1. GaAl(BO₃)₂ in R-3: HSE06 calculated smallest direct gap 7.06 eV
2. KPt₂S₃ in R-3m: r2SCAN ε∞ 7.55, minimum optical vibrational frequency 50 cm^-1, highest zone-centre phonon wavenumber with the longitudinal-optical (LO) correction 353 cm^-1, frequency of K vibrating in phase with its periodic images 98 cm^-1
3. NaInPb6 in P-6m2: PBEsol with the coupling to phonons γ 19.21 mJ/(mol K²)
4. cristobalite-like GeSe₂ in I-42d: HSE06 calculated smallest direct gap 2.71 eV; vs measured: GeSe2 (P21/c): band gap = 2.5 eV (crystalline)
5. TlPbSe₂ in P4/mmm: r2SCAN V/N 28.5 A^3/atom
6. Ge₂SbSeBr₂ in P-3m1: a calculation of effective masses (r²SCAN on HSE06+D3's structure, without spin-orbit coupling) hole effective mass in the lightest direction 0.25 m_0, splitting between the top two valence bands at the VBM 0.00 eV, minimum energy separation to the next conduction band for states near the CBM 0.12 eV, minimum splitting between the top two valence bands near the VBM 0.00 eV
7. MoO₃ in Cc: r2SCAN maximum electromechanical coupling coefficient k_t² 65.7 %, highest longitudinal piezoelectric charge constant 171.7 pC/N, piezoelectric coefficient e33 along the direction of its maximum 4.18 C/m2, highest e31,f of a substrate-clamped film 6.89 C/m2, g33,max 180.2 mV m/N, maximum piezoelectric energy-harvesting FOM (e31,f)²/(ε_0ε_r) 62.1 GPa
8. ScNiZnAl in F-43m: r2SCAN room-temperature resistivity 24.6 μΩ-cm
9. GeIBr in Pnma: r²SCAN+rVV10 lowest optical phonon frequency at Γ 24 cm^-1, highest zone-centre phonon wavenumber with the longitudinal-optical (LO) correction 232 cm^-1, mean polar phonon frequency 72 cm^-1
10. SnGeOF₂ in C2/m: rev-vdW-DF2 calculated smallest direct gap 3.09 eV
11. GeS₄ in I4₁/amd: r²SCAN+rVV10 density 2.50 g/cm³, E_coh per atom 3.34 eV/atom
12. PaUCo₂ in P222₁: r2SCAN magnetic moment per atom 0.00 μ_B/atom